DFT results

compound	symmetry	case	theory	remark	surface energy [J/m2]	expt.
tetragonal Zn₅S₂Se₂Te(100) slab	I-4m2, no. 119	film 4.0 angstroms in thickness	AM05	-	0.3	-
α-Sc(0001) slab	-	film 5.2 angstroms in thickness	DFT-LDA	doubtful: it includes the strain energy of another functional's geometry	1.3	-
monoclinic ordered Cd₀.₆Zn₀.₄S(010) slab	Cm, no. 8	film 7.9 angstroms in thickness	Stillinger-Weber (force field)	-	1.0	-
orthorhombic Al₂Ga₃P₃As₂(100) slab	Imm2, no. 44	film 5.9 angstroms in thickness	DFT (PBEsol)	-	0.9	-
Mg2CdZnO4	P4mm	(110) surface, 8.8 Å film	DFT (PBEsol)	-	0.6	-
NaAgCo2O4	C2/m	(010) surface, 4.3 Å film	PET-MAD-S 1.6 (machine-learned potential)	-	1.8	-
rutile GeO₂(001) slab	-	film 11.6 angstroms in thickness	PBE+D3(BJ)	doubtful: it includes the strain energy of another functional's geometry	2.3	-
orthorhombic TiSi(010) slab	Cmmm, no. 65	film 8.3 angstroms in thickness	DFT (PBE)	doubtful: it includes the strain energy of another functional's geometry	1.2	-
monoclinic CoIn₂Na₃O₆(010) slab	C2/m, no. 12	film 9.4 angstroms in thickness	PET-MAD-S 1.6 (machine-learned potential)	-	1.5	-
β-Si₃N₄(0001) slab	-	film 5.9 angstroms in thickness	DFT (PBEsol)	doubtful: it includes the strain energy of another functional's geometry	2.9	Si3N4 (phase not stated): mean surface energy 1.8 J/m² (powder, clean, not oxidised)
B2 CoFe	Pm-3m	(110) surface, 15.8 Å film	DFT (PBE)	doubtful: it includes the strain energy of another functional's geometry	2.6	-
orthorhombic ordered TiSe₀.₅S₀.₅(100) slab	Imm2, no. 44	film 9.9 angstroms in thickness	PET-MAD-S 1.6 (machine-learned potential)	-	1.4	-
eta2-CuAl(100) slab	C2/m, no. 12	film 15.9 angstroms in thickness	DFT (PBE)	-	1.5	-
tetragonal Pd₄Se(001) slab	P-42₁c, no. 114	film 11.3 angstroms in thickness	DFT (PBEsol)	-	1.4	-
monoclinic Al₂Hf₆CN(110) slab	C2/m, no. 12	film 12.7 angstroms in thickness	DFT (PBEsol)	-	2.5	-
orthorhombic ordered Hf₀.₅Zr₀.₅O₂(010) slab	Pmmn, no. 59	film 3.6 angstroms in thickness	revPBE	doubtful: it includes the strain energy of another functional's geometry	0.6	-